Calculated properties

| crystal | system | method | remark | result |
|---|---|---|---|---|
| the reaction HI* → H* + I* on Mo(110) precovered with 10.7 O per nm² | 1.12 nm² cell | harmonic transition-state theory on r2SCAN+rVV10//rev-vdW-DF2 | the same calculation in rev-vdW-DF2 missed its lab check on clean surfaces' barriers; the layer has a lower arrangement that the search missed; the saddle is mainly another motion than the bond's breaking | log10(kf/s⁻¹) at 200 °C 10.2; log10(kf/s⁻¹) at 300 °C 10.7; log10(kf/s⁻¹) at 400 °C 11.1 |
| the reaction Ru(C2H5)Cp(CO)* → Ru(C2H5)(Cp)* + CO* on Ru(10-15) | - | harmonic transition-state theory on r2SCAN+rVV10//rev-vdW-DF2 | the same calculation in rev-vdW-DF2 missed its lab check on barriers; the barrier may be far too high, as the path may not begin at the reactant's lowest pose | log10(kf/s⁻¹) at 200 °C 6.8; log10(kf/s⁻¹) at 300 °C 7.9; log10(kf/s⁻¹) at 400 °C 8.7; log10(k_rev/s⁻¹) at 300 °C, per site at unit coverages 5.9 |